Calculated properties

r2SCAN run on Pd3InPbSe2 in R-3m, no. 166 finished: net magnetic moment μ = 0.00 μ_B/atom
PBE run on Li3CoAl2 in P-3m1, no. 164 finished: V/N = 13.8 Å3/atom
HSE06, on the structure from r2SCAN, of the electrons alone, at long wavelengths run on Li3LuAs2 in P-3m1, no. 164 finished: HSE06 birefringence = 0.028, n (HSE06) = 3.199
r2SCAN run on V3IrBe4 in Im-3m, no. 229 finished: V/N = 10.9 Å3/atom